DFT results

trigonal HfWN in P31m by r2SCAN → theoretical density 15.48 g cm⁻³, average nearest-neighbor distance 2.133 angstrom, unit-cell parameter a 5.299 angstrom, c-axis lattice parameter 4.981 angstrom, average of the 3 shortest interatomic distances from the Hf site 2.226 angstrom
tetragonal Sc4HfTiIn6 in I4/mmm, (001)-plane biaxial strain: +0.75% by r2SCAN (remark: doubtful: two programs disagree under PBEsol) → DOS within ~0.4 eV of E_F 0.583 states/eV per atom
rhombohedral Na2CoSnI6 in R3 by r2SCAN → maximum local spin moment 2.552 μ_B
tetragonal Pt4Ag in I4/m, using the Pt4Cu cell parameters by HSE06 → wavenumber of the lowest-lying optical phonon at the Brillouin zone centre (negative if imaginary) 118.1 cm⁻¹
tetragonal K2MoF5 in P4/mmm by LDA (remark: not the ground state) → E_f -2.77 eV atom⁻¹
monoclinic BaSb2O6 in C2/m by r2SCAN+D3(BJ) → static relative permittivity 10.2
orthorhombic Ta2O5 in Cmmm, (010)-plane biaxial strain: +1.6% by r2SCAN (remark: doubtful: two programs disagree under PBEsol) → wavenumber of the lowest-lying optical phonon at the Brillouin zone centre (negative if imaginary) -194.2 cm⁻¹
tetragonal ZrZn2Si in P4/mmm, using the TiZn2Si cell parameters by vdW-DF2 → DOS within ~0.2 eV of E_F 0.299 states/eV per atom, mean Fermi velocity ⟨v_F⟩ 7.305 10⁵ m/s, unscreened plasma energy averaged over polarisation directions 5.986 eV, in-plane Drude plasma frequency 6.238 eV, ω_p ∥ c 5.446 eV, direction-averaged ρλ 12.81 10⁻¹⁶ Ω m²
cubic HfAuZn2 in F-43m by MACE-MPA-0 (machine-learned potential) → wavenumber of the lowest-lying optical phonon at the Brillouin zone centre (negative if imaginary) 105.1 cm⁻¹
tetragonal CaPtTe in I41md by PBEsol → E_f -0.95 eV atom⁻¹
tetragonal ScPd2Ga in P4/mmm by PET-OMAD-S (machine-learned potential) (remark: without LO-TO splitting) → highest-frequency Γ mode without LO–TO splitting 265 cm⁻¹
HfNb3PdIn in P1 by r2SCAN → DOS within ~0.4 eV of E_F 0.762 states/eV per atom